Simulation summary

Q: What does r²SCAN+rVV10 give for a single Pt adatom on Ag(111) under 3% of biaxial tension?
A: The d_min(adatom–Ag) at the saddle point of the lowest-energy hopping path is 2.57 Å, the height above the topmost atom of the clean surface at the saddle point of the lowest-barrier hop is 1.79 Å, the Bader charge at the transition state of the lowest-barrier hop is -0.46 e and the magnitude of the adatom's Hirshfeld spin moment at the transition state of the lowest-barrier hop is 0.00 μB.